Formula & Space group & Method & B/G ratio & P-wave velocity V$_P$ [km/s] & v$_t$ [km/s] & v$_m$ [km/s] & θ$_{Debye}$ [K] & Minimum lattice thermal conductivity [W/(m K)] \\
\hline
tetragonal CuInGeSe$_4$ & I$\bar{4}$ & r²SCAN+rVV10 & 1.98 & 3.55 & 1.95 & 2.17 & 221 & 0.48 \\